DFT results

TaNbSiTe4 in P21/c (temperature: 300) was studied in r²SCAN+rVV10, where its lattice thermal conductivity along the most conductive direction at 300 K (dispersion-corrected r2SCAN) equals 17.5 W/(m·K), its isotopically pure average lattice thermal conductivity at 300 K (r2SCAN, BTE) equals 12.24 W/(m·K), its Γ_4ph/Γ_total of heat-carrying phonons at 300 K (r2SCAN, BTE) equals 3.0 %, its Λ at κ_cum/κ_L = 0.5 (r2SCAN phonon BTE, 300 K) equals 97.5 nm, its a-axis lattice thermal conductivity at 300 K (r2SCAN, phonon BTE) equals 2.49 W/(m·K) and its b-axis lattice thermal conductivity at 300 K from the Boltzmann transport equation with r2SCAN equals 17.07 W/(m·K).

The (31-1) surface of K2PrSbS4 in P2/c was studied in r²SCAN+rVV10, where its surface energy γ equals 0.42 J/m2.

Within r²SCAN, Mg3Pt2H2 in I4/mmm is found to have a magnetic moment of 0.00 μB per atom.

Tb5Ge3C in P63/mcm was studied in r²SCAN, where its V/N equals 22.7 Å³ per atom.